According to r²SCAN, YPdAuSn (F-43m) has a mean Bader basin volume (Y) of 14.3 Å³, a mean Bader basin volume (Pd) of 21.3 Å³, a mean Bader basin volume (Au) of 24.0 Å³ and a mean Bader basin volume (Sn) of 21.3 Å³.

At the r²SCAN+rVV10 level, CuAuTe2 (I-42d) shows an interband ε2 (3 eV) of 1.1 and an interband ε2 (5 eV) of 10.

At the r²SCAN+rVV10 level, Ag2In2TeS3 (C2) shows a nearest neighbours (In–S) of 2.48 Å, a nearest neighbours (Ag–S) of 2.54 Å and a nearest neighbours (In–Te) of 2.75 Å.

According to r²SCAN, Ti4Ru5In (P4/mmm) has an elastic constant (C11) of 414 GPa, an elastic constant (C12) of 122 GPa, an elastic constant (C13) of 129 GPa, an elastic constant (C33) of 373 GPa, an elastic constant (C44) of 90.0 GPa and an elastic constant (C66) of 100 GPa.

At the r²SCAN level, YMnSi (Pnma) shows a log moment slope with log volume of 0.66 and a hydrostatic bulk modulus of 82.7 GPa.

According to r²SCAN, CaC6 (R-3m) has a states at the Fermi level per eV per atom of its element (Ca 3d) of 0.34 and a states at the Fermi level per eV per atom of its element (C 2p) of 0.14.

According to r²SCAN shifted to the HSE06 gap, BaYMnS4 (P-1) has a computed onset above band gap of 0.15 eV, an onset of direct absorption at 10 per μm of 2.19 eV, a direct absorption at 589 nm of 3.9 per μm and an efficiency of an ideal solar cell 0.5 μm thick by direct absorption of 28.0 %.

According to r²SCAN+rVV10, Ta3VMoSe10 (R3m) has a spin polarisation of current of -4 %.

According to r²SCAN shifted to the HSE06 gap, FrPH4 (Cmcm) has an onset of direct absorption at 1 per μm of 3.36 eV, a computed onset above band gap of 0.13 eV, an onset of direct absorption at 10 per μm of 3.48 eV, a direct absorption at 589 nm of 0.00 per μm and an efficiency of an ideal solar cell 0.5 μm thick by direct absorption of 1.8 %.

At the r²SCAN level, ScNiRuAl (Pmmm) shows an interband ε2 (0.5 eV) of 55, an interband ε2 (0.75 eV) of 42, an interband ε2 (1 eV) of 33, an interband ε2 (1.25 eV) of 35, an interband ε2 (1.5 eV) of 34 and an interband ε2 (2 eV) of 19.

According to r²SCAN+U, wolframite-type MnMoO4 (P2/c) has a hole mass (at 19° from the normal to the ab plane) of 2.3 m_e, a hole mass (at 19° from a) of 5.2 m_e and a hole mass (along b) of 34 m_e.

According to r²SCAN+rVV10, C10H8CdN2O2S2 (P21/c) has a mean electron effective mass of 7.10 m_e.

At the r²SCAN level, Sr2LaF8 (Immm) shows a volume of 13.9 Å³/atom.

According to r²SCAN, Ag2Zn8Al (C2/m) has a reflectance (450 nm) of 78 %, a reflectance (550 nm) of 83 %, a reflectance (633 nm) of 86 % and a reflectance (650 nm) of 87 %.

At the r²SCAN+rVV10 level, SrPtBi3 (Pmn21) shows a field gradient Vzz (Sr) of -4.69 ×10²¹ V/m², a field gradient's asymmetry (Sr) of 0.71, a quadrupole coupling size (Sr) of 34.6 MHz and a highest NQR line (Sr) of 5.52 MHz.

According to HSE06, NiScPa2S5 (Cmc21) has a sizes of the largest moments within atomic spheres (Pa) of 0.88 μB.